Computed values

monolayer Sb2Te3 on Mg(0001) / r2SCAN+rVV10 / unrelaxed work of separation W_sep 0.767 J/m2 / vertical distance between the monolayer and the surface 2.53 Å / contact work function 3.83 eV / vacuum level shift on adding the 2D layer 0.359 eV
Al2O3(0001) (R-3c) on Cr2O3(0001) (R-3c) / r2SCAN+rVV10 / work of separation W_sep 3.68 J/m2 / shortest interatomic distance across the interface 1.98 Å / interface dipole potential step ΔV 0.451 eV
P42/mnm IrO2(100) on Fm-3m BaF2(110) / r2SCAN+rVV10 / shortest interatomic distance across the interface 2.01 Å / interface dipole potential step ΔV 3.51 eV
Hf2Si in P6222 / DFT-r2SCAN / average volume per atom 18.6 Å3/atom
Pnma Ni2Si(001) on R-3m B6O(01-12) / r2SCAN+rVV10 / shortest interatomic distance across the interface 1.89 Å / interface dipole potential step ΔV 0.130 eV
junction between β-Al0.5In0.25Ga1.25O3 and β-Al0.75In0.25GaO3, (010) orientation, at the in-plane lattice constant of β-Al0.5In0.25Ga1.25O3 / a dielectric-dependent hybrid + SOC / Ec(β-Al0.75In0.25GaO3) - Ec(β-Al0.5In0.25Ga1.25O3) 0.287 eV / calculated band gap of β-Al0.5In0.25Ga1.25O3 5.13 eV / calculated band gap of β-Al0.75In0.25GaO3 5.51 eV
I41/a AgTcO4(001) on Fd-3m Si(100) / r2SCAN+rVV10 / work of separation W_sep 2.57 J/m2 / shortest interatomic distance across the interface 1.62 Å / interface dipole potential step ΔV 0.743 eV
Fm-3m NaCl(100) on P21/m Bi2In4S9(100) / r2SCAN+rVV10 with HSE06 band edges / Ev(NaCl) - Ev(Bi2In4S9) -1.09 eV / Ec(NaCl) - Ec(Bi2In4S9) 3.29 eV
cubic HfTi2W in F-43m, No. 216 / DFT-r2SCAN / ρ 10.67 g/cm³ / energy above the convex hull of competing phases 165 meV per atom / cohesive energy Ec 5.83 eV per atom / density of states at the Fermi energy 1.30 per eV per atom
LiBr(100) (Fm-3m) on Si(100) (Fd-3m), lattice match 2 / r2SCAN+rVV10 / shortest interatomic distance across the interface 2.49 Å / interface dipole potential step ΔV -1.04 eV
Sb(0001) (R-3m)/ZrO2(100) (P4_2/nmc) stack, lattice match 3 / r2SCAN+rVV10 with HSE06 band edges (remark: this method failed a lab check: a barrier's change between two metals on one substrate) / n-type barrier height 2.73 eV / p-type barrier height 2.96 eV
NiSb2(101) (Pnnm) on TeO3(12-32) (R-3c) / r2SCAN+rVV10 / shortest interatomic distance across the interface 1.93 Å / interface dipole potential step ΔV -1.39 eV
Immm RbO(001) on F-43m InP(110) / r2SCAN+rVV10 / work of separation W_sep 0.360 J/m2 / shortest interatomic distance across the interface 3.49 Å / interface dipole potential step ΔV -2.64 eV
Pt(110) (Fm-3m) on BAs(110) (F-43m) / r2SCAN+rVV10 (remark: this method failed a lab check: work of separation) / work of separation W_sep 3.35 J/m2
monoclinic AgTi2NbTe6 in C2/m, No. 12 / DFT-r2SCAN / average volume per atom 27.9 Å3/atom
rhombohedral Pr3Ir7Ga2 in R-3m, No. 166 / DFT-r2SCAN / incompressibility 193 GPa
F-43m InSb(110) on P-3m1 La2O2S(01-11) / r2SCAN+rVV10 / work of separation W_sep 0.367 J/m2 / shortest interatomic distance across the interface 2.23 Å / interface dipole potential step ΔV 1.17 eV
RbF(100) (Fm-3m) on YN(100) (Fm-3m) / r2SCAN+rVV10 / work of separation W_sep 0.336 J/m2 / shortest interatomic distance across the interface 2.45 Å / interface dipole potential step ΔV -2.22 eV
ZnS(110) (F-43m) on CaTiO3(010) (Pnma), lattice match 4 / r2SCAN+rVV10 / work of separation W_sep 0.779 J/m2 / shortest interatomic distance across the interface 2.06 Å / interface dipole potential step ΔV 1.14 eV
NiSi2(111) (Fm-3m) on K2Te(111) (Fm-3m) / r2SCAN+rVV10 (remark: this method failed a lab check: work of separation) / work of separation W_sep 0.385 J/m2
monoclinic BiInHf2O8 in P2, No. 3 / DD-r2SCANH with spin-orbit coupling / calculated band gap 3.56 eV
CoSi2(111) (Fm-3m)/Ca4P2O(001) (I4/mmm) stack / r2SCAN+rVV10 with HSE06 band edges (remark: this method failed a lab check: a barrier's change between two metals on one substrate) / n-type barrier height 0.732 eV / p-type barrier height 1.30 eV
BeF2(10-11) (P3_121)/CsF(100) (Fm-3m) interface / r2SCAN+rVV10 with HSE06 band edges / Ev(BeF2) - Ev(CsF) -4.05 eV / Ec(BeF2) - Ec(CsF) -0.326 eV
V5CuB6 in Amm2 / DFT-r2SCAN / E_f -0.69 eV per atom
CdF2(110) (Fm-3m)/La2Si2O7(011) (P2_1/c) interface / r2SCAN+rVV10 with HSE06 band edges / Ev(CdF2) - Ev(La2Si2O7) -1.98 eV / Ec(CdF2) - Ec(La2Si2O7) -3.70 eV
Cu(111) (Fm-3m) on TiC(100) (Fm-3m) / r2SCAN+rVV10 / work of separation W_sep 2.54 J/m2 / shortest interatomic distance across the interface 2.13 Å / contact potential difference 0.296 eV
trigonal YZrTe2 in P-3m1, No. 164, partner: Mg(0001), face: (0 0 1) / a learned potential, on a structure that it relaxed and DFT didn't / adhesion work with the magnesium (0001) surface predicted by a machine-learned interatomic potential on its own optimized geometry, without DFT optimization 1.71 J/m2
monoclinic ordered In0.8Ga0.2N in P2_1, No. 4 / HSE06 with spin-orbit coupling where it matters, at 300 K / m*_DOS,e (HSE06) 0.10 m_e
ZrO2(001) (P4_2/nmc) on SrSiO3(11-1) (C2/c) / r2SCAN+rVV10 / work of separation W_sep 0.897 J/m2 / shortest interatomic distance across the interface 2.19 Å / interface dipole potential step ΔV 1.09 eV
ZrSeS on PdSe2 / HSE06 with r2SCAN's spin-orbit shift / calculated band gap of PdSe2 2.25 eV / calculated band gap of ZrSeS 1.38 eV
KMgF3(100) (Pm-3m)/LaCuOS(001) (P4/nmm) interface / r2SCAN+rVV10 with HSE06 band edges / Ev(KMgF3) - Ev(LaCuOS) -5.04 eV / Ec(KMgF3) - Ec(LaCuOS) 1.90 eV
TiGe2(010) (Fddd) on SrS(100) (Fm-3m) / r2SCAN+rVV10 (remark: this method failed a lab check: work of separation) / work of separation W_sep 0.655 J/m2